When N on an O site at the (101) twin boundary of monoclinic HfO2 (q = -1, areal solute density of 1 per 0.82 nm²) is calculated with GGA-PBEsol (remark: not checked against measurements; no finite-size charge correction), the minimum segregation energy over all sites, relative to a substitutional site in bulk HfO2 (negative if bound) is -0.17 eV.